Calculated properties

DFT-r2SCAN run on Ni2Cu2Ga [C2/m] finished: elastic constant (C46) = -16.4 GPa